DFT results

tetragonal Ga₃P₂As (100) surface (#119), 5.8 Å film by GGA-PBEsol -> mean nearest-neighbour distance 2.362 angstrom, separation of the film's two opposite outermost atomic planes 4.487 angstrom, shortest nearest-neighbor distance 2.333 angstrom